DFT results

compound, space group, case, functional, remark, result
interstitial O in non-crystalline In-Ga oxide of metal ratio In:Ga = 1:5, -, "site hosting a peroxide (O–O) dimer at q = 0, O neighbours Ga at 1.87 and 2.12 Å, partner O neighbours Ga at 1.89 Å", HSE, "a learned potential made the glass; not checked against measurements, and a related check on crystals missed; a single hole may be bound too weakly; one site in one model; includes a lasting rearrangement of the glass", (0/−) charge transition level below the CBM 1.31 eV; (−/2−) charge transition level below the CBM 1.82 eV; (0/−) charge transition level above the VBM 1.95 eV; (−/2−) charge transition level above the VBM 1.44 eV
Si_B next to an adsorbed H atom in freestanding single-layer h-BN, -, -, dielectric-dependent range-separated hybrid r2SCAN, the conduction band edge is a weakly bound state; a charge is only barely stable; such values missed their lab check, (+/0) charge transition level below the CBM 7.67 eV
interstitial H in non-crystalline In-Ti oxide of metal ratio In:Ti = 5:1, -, mean over samples, DD-PBE0, "a learned potential made the glass; not checked against measurements; single trapped electrons weren't searched, and may be lower in hybrids", "(+1/-1) transition level below the conduction band minimum (most stable site for each charge state, hydride only for charge -1) -0.61 eV; E_CBM − ε(+1/-1), each charge state in its own ground-state site -0.21 eV"
interstitial O in amorphous Ga-Zn oxide (Ga:Zn = 2:1), -, "at a site where it rests at charge 0 as a peroxide ion, with O bonded to Ga at 1.90 Å, and O bonded to Zn at 2.05 Å, Zn at 2.08 Å, Ga at 2.19 Å", HSE06 (relaxed in HSE06), "a learned potential made the glass; not checked against measurements, and a related check on crystals missed; one site in one model; includes a lasting rearrangement of the glass", (0/−) charge transition level below the CBM 1.07 eV; (−/2−) charge transition level below the CBM 1.55 eV; (0/2−) charge transition level above the VBM 1.92 eV; (0/−) charge transition level above the VBM 2.16 eV; (−/2−) charge transition level above the VBM 1.68 eV
interstitial O in non-crystalline Ga-Zn oxide of metal ratio Ga:Zn = 1:2, -, "at a site where it rests at charge 0 as a peroxide ion, with O bonded to Ga at 1.97 Å, Zn at 2.29 Å, and O bonded to Zn at 2.05 Å, Ga at 2.11 Å, Zn at 2.21 Å", r²SCAN, "a learned potential made the glass; not checked against measurements, and a related check on crystals missed; a single hole may be bound too weakly; one site in one model", (0/−) charge transition level below the CBM 0.73 eV; (−/2−) charge transition level below the CBM 1.00 eV; (0/−) charge transition level above the VBM 0.85 eV; (−/2−) charge transition level above the VBM 0.58 eV
interstitial H in amorphous In-Sn-Zn oxide (In:Sn:Zn = 4:1:1), -, mean over samples, r²SCAN, "a learned potential made the glass; not checked against measurements; the RPA puts such levels lower in energy; some of its traps are shallow in r2SCAN, and may ionise in a larger cell", "E_CBM − ε(+1/-1), each charge state in its own ground-state site -1.11 eV"
antimonselite (antimony selenide), -, "phosphorus replacing antimony, substitutional on Wyckoff letter c (multiplicity 4), selenium coordination number 6, mean neighbour distance 2.95 Å", DD-RSH-CAM, a charge may not be stable, (0/2−) charge transition level below the CBM 0.09 eV
H_i in a-In-Sn-Zn-O (In:Sn:Zn = 1:1:1), -, S5 (150-atom structural model), DD-PBE0, a learned potential made the glass; not checked against measurements, "(+1/-1) transition level below the conduction band minimum (most stable site for each charge state, hydride only for charge -1) -0.72 eV; E_CBM − ε(+1/-1), each charge state in its own ground-state site -0.33 eV"
single N-for-O substitution in an amorphous oxide with cation composition In:Ga:Zn = 2:3:1, -, at the oxygen site bound to gallium at 1.81 and 1.87 Å and to indium at 2.25 Å before defect formation, HISS, "a learned potential made the glass; not checked against measurements, and a related check on crystals missed; a single hole may be bound too weakly; one site in one model", (+/0) charge transition level below the CBM 1.36 eV; (+/0) charge transition level above the VBM 2.21 eV
H_i in a-In-Ga-Mg-O (In:Ga:Mg = 1:1:1), -, S6 (154-atom structural model), r²SCAN, a learned potential made the glass; not checked against measurements; the RPA puts such levels lower in energy, "(+1/-1) transition level below the conduction band minimum (most stable site for each charge state, hydride only for charge -1) -0.66 eV; E_CBM − ε(+1/-1), each charge state in its own ground-state site -0.25 eV"
interstitial O in non-crystalline In-Ga oxide of metal ratio In:Ga = 3:1, -, "where, in charge state 0, a peroxide bond joins an O lying 2.11 and 2.13 Å from two In atoms to an O lying 2.12 Å from In and 2.14 Å from Ga", r²SCAN, "a learned potential made the glass; not checked against measurements, and a related check on crystals missed; a single hole may be bound too weakly; one site in one model; includes a lasting rearrangement of the glass", (0/−) charge transition level below the CBM 0.74 eV; (−/2−) charge transition level below the CBM 0.67 eV; (0/−) charge transition level above the VBM 0.55 eV; (−/2−) charge transition level above the VBM 0.63 eV
an interstitial O2 molecule in amorphous In-Ga-Zn oxide (In:Ga:Zn = 3:1:2), -, "at a site beside a void where it rests at charge 0 as a triplet O2 molecule, with O bonded to Zn at 2.27 Å, and O bonded to Zn at 2.13 Å", DD-PBE0, "a learned potential made the glass; not checked against measurements, and a related check on crystals missed; one site in one model; includes a lasting rearrangement of the glass", (−/2−) charge transition level below the CBM 0.60 eV
O_i in a-In-Ga-Zn-O (In:Ga:Zn = 3:1:1), -, "where, in charge state 0, a peroxide bond joins an O lying 2.23 and 2.26 Å from two In atoms to an O lying 2.08 Å from In and 2.14 Å from Ga", HISS, "a learned potential made the glass; not checked against measurements, and a related check on crystals missed; one site in one model; includes a lasting rearrangement of the glass", (0/2−) charge transition level below the CBM 0.82 eV
F on O's site in amorphous In-Zn oxide (In:Zn = 1:2), -, "at an O site originally bonded to Zn at 1.95 Å, In at 2.15 Å, In at 2.23 Å, Zn at 2.46 Å, In at 2.48 Å", r²SCAN, a learned potential made the glass; not checked against measurements; one site in one model; one of its charges may have a lower form; in a larger cell the conduction band may take its electrons, (+/−) charge transition level below the CBM -1.81 eV
O interstitial in amorphous InGaZnO4 (cooling rate 3 K/ps), -, "at a site where it rests at charge 0 as a peroxide ion, with O bonded to Zn at 2.08 Å, Ga at 2.20 Å, Zn at 2.21 Å, and O bonded to Ga at 1.93 Å, In at 2.20 Å", r²SCAN, "a learned potential made the glass; not checked against measurements, and a related check on crystals missed; a single hole may be bound too weakly; one site in one model; includes a lasting rearrangement of the glass", (−/2−) charge transition level below the CBM 1.13 eV; (−/2−) charge transition level above the VBM 0.22 eV
interstitial O in non-crystalline In-Zn oxide of metal ratio In:Zn = 1:5, -, "site that relaxes to a peroxide ion in charge state 0, with one O bonded to two In at 2.16 and 2.21 Å and the second O to two Zn at 1.97 and 2.00 Å", DD-PBE0, "a learned potential made the glass; not checked against measurements, and a related check on crystals missed; a single hole may be bound too weakly; one site in one model; includes a lasting rearrangement of the glass; a lower form of another sort isn't counted", (0/−) charge transition level below the CBM 0.93 eV; (0/−) charge transition level above the VBM 1.76 eV
single Cl-for-O substitution in an amorphous oxide with cation composition In:Ga:Zn = 1:3:2, -, "parent site O, CN = 3: Ga (1.85 Å), In (2.09 Å), In (2.09 Å)", DD-PBE0, a learned potential made the glass; not checked against measurements; one site in one model; one of its charges may have a lower form, (+/−) charge transition level below the CBM 0.10 eV
2H-tungsten disulfide, -, palladium replacing tungsten, HSE, less sure for a partly filled d or f shell; a charge may not be stable, (−/2−) charge transition level below the CBM 0.18 eV
molybdenite (molybdenum disulfide), "P63/mmc, #194", manganese replacing molybdenum, DD-RSH-CAM, less sure for a partly filled d or f shell; a charge may not be stable; this method missed its lab check, (−/2−) charge transition level below the CBM 0.24 eV
H_i in a-In-Al-Zn-O (In:Al:Zn = 3:1:2), -, S3 (154-atom structural model), HSE06 (relaxed in HSE06), a learned potential made the glass; not checked against measurements; the RPA puts such levels lower in energy, "(+1/-1) transition level below the conduction band minimum (most stable site for each charge state, hydride only for charge -1) -0.98 eV; E_CBM − ε(+1/-1), each charge state in its own ground-state site -0.70 eV"
V_O in amorphous In-Zn-O (In:Zn = 1:1 at. ratio), -, S4 (162-atom structural model), HISS, a learned potential made the glass; not checked against measurements, "E_CBM − ε(+2/0), each charge state in its own ground-state site -0.05 eV"
H_i in a-Al-Sn-Zn-O (Al:Sn:Zn = 1:2:4), -, mean value over the sites, HSE, "a learned potential made the glass; not checked against measurements; the RPA puts such levels lower in energy; some of its traps are shallow in r2SCAN, and may ionise in a larger cell", (+/−) charge transition level below the CBM -0.25 eV
interstitial O in non-crystalline In-Zn oxide of metal ratio In:Zn = 2:1, -, "site where the 0 charge state forms a peroxide anion, each O coordinated to two In, at 2.21 and 2.37 Å for one O and 2.18 and 2.18 Å for the other", HSE06 (relaxed in HSE06), "a learned potential made the glass; not checked against measurements, and a related check on crystals missed; the RPA puts such levels lower in energy; one site in one model; includes a lasting rearrangement of the glass", (0/2−) charge transition level below the CBM 0.61 eV
trigonal tellurium, -, chlorine interstitial, DD-RSH-CAM, "an unsure finite-size correction; a charge may not be stable; a lower state may be missing; spin-orbit coupling matters here, and is left out; this method missed its lab check", (+/−) charge transition level below the CBM 0.03 eV